At the optB88-vdW//r²SCAN+rVV10 level, the reaction O-H* + Ru(PhEt)(Et-chd) → O-Ru(PhEt)(Et-chd·H)* (Ru(PhEt)(Et-chd) = (1-ethyl-1,4-cyclohexadiene)(ethylbenzene)ruthenium) at a full inhibitor layer of butylphosphonic acid (bound by BuPO3H2 + OH* → PC4H10O3* + H2O; 0.7 per nm²) on SiOCH, modeled as methylated amorphous SiO2 with 2.8 Si-CH3 and 1.4 OH per nm² (slab cell with a surface area of 1.45 nm²) (remark: not checked against measurements; one patch of a glass that a learned potential made; the slab may have a lower form) shows a transition-state energy relative to the separated reactants of 0.55 eV, a surface reaction barrier starting from the adsorbed state of 1.75 eV, a transition-state energy difference between the inhibited and uninhibited surfaces (inhibited − uninhibited, each at its best site) of 0.37 eV and an E(adsorbed products) − E(separated reactants) of -0.36 eV.